Calculated properties

With GGA-PBEsol, we obtain for Hf3Ti2N5 (R-3m) (+1% uniaxial strain along [0001]) a mean atomic volume of 11 A^3/atom.
Calculations on Pb8S7Se (P2/m) (biaxial ε∥ = -1.5%, (001) plane) with r²SCAN yield a mean atomic volume of 27 A^3/atom.